Calculated properties

BaPtGa (space group P213)
functional: r²SCAN
bulk modulus B: 58 GPa

Ba2NiSn6 (space group P-3m1)
functional: r²SCAN
shear elastic modulus: 19 GPa
Young's modulus: 47 GPa

Ba2Sr6Ni (space group Fm-3m, no. 225)
functional: PBEsol, for its lowest face
surface formation energy per unit area: 0.34 J/m2
electron work function: 2.56 eV

Th2NiSi3 (space group Fmmm)
functional: r²SCAN
magnetic moment: 0.00 μ_B/atom

Cd4Te3O11(TeO3) (space group P-1)
functional: HSE
calculated energy gap: 3.73 eV

Sr5Cu2O8 (space group I4/mmm, no. 139)
functional: r2SCAN+rVV10
bulk modulus B: 111 GPa

BaSeO4 (space group Pnma, no. 62)
functional: r2SCAN+rVV10
bulk modulus B: 56 GPa

Ag20Au15Sn (space group Pmm2, no. 25)
functional: r²SCAN
bulk modulus B: 121 GPa

ZnGaAlSe4 (space group I-4, no. 82)
functional: r²SCAN
shear elastic modulus: 28 GPa
Young's modulus: 69 GPa

Na2MgGeO4 (space group Pc, no. 7), neutral O monovacancy
functional: r²SCAN
net moment change per monovacancy (ΔM_vac): 0.00 μ_B

Ge5As2Te8 (space group P-3m1, no. 164)
functional: HSE
calculated smallest direct band-gap energy E_g,dir: 0.36 eV
calculated E_gap with SO coupling: 0.12 eV

PtCuSn2(02-21) (space group P-3m1, no. 164)
functional: r²SCAN
γ_surf: 1.04 J/m2